Calculated properties

Crystal & Space group & System & Functional & Remark & Result \\
\hline
CaC2-type barium peroxide & - & uniaxial strain ∥ [100]: +2% & WC & - & hole effective mass (harmonic mean over directions) 2.873 mₑ; total energy per atom referenced to zero strain 1.911 meV/atom; longitudinal stress in uniaxial tension (+) or compression (−) 2.014 GPa \\
AuAlCl4 & C2/m & - & DFT-LDA & - & hole effective mass (harmonic mean over directions) 2.555 mₑ \\
cubic Cs$_{2}$PdF$_{6}$ & #225 & uniaxial strain ∥ [111]: -2% & SCAN & doubtful & hole effective mass (harmonic mean over directions) 4.769 mₑ \\
monoclinic ZnGe$_{3}$O$_{7}$ & #5 & - & DFT (PBEsol) & - & hole effective mass (harmonic mean over directions) 1.562 mₑ \\